| compound | system | method | average Pt–Cl bond length [angstrom] | average Pt–OH bond length [angstrom] | number of hydrogen bonds donated to outer-sphere water molecules | number of HOH···solute hydrogen bonds from the outer waters |
|---|---|---|---|---|---|---|
| [PtCl2(OH)2]²⁻(aq) | four-coordinate square planar, total spin 0 | B3LYP-D4/C-PCM with 12 explicit outer waters | 2.360 | 2.040 | 1 | 8 |